DFT results

## tetragonal In₂GaAsSb₂ (P4̄m2, No. 115), at p = 8 GPa
DFT-r2SCAN results
average volume per atom: 27 Å³/atom

## orthorhombic In₄AlN₅ (Imm2, No. 44), +2.4% uniaxial deformation along [010]
SevenNet-l3i5 (machine-learned potential) results
average volume per atom: 15 Å³/atom

## orthorhombic Ta₄CuIrAl₄ (Amm2, No. 38)
HSE12 results
average volume per atom: 16 Å³/atom

## Li3GdAs2 (P-3m1)
PBE0 results
average volume per atom: 18 Å³/atom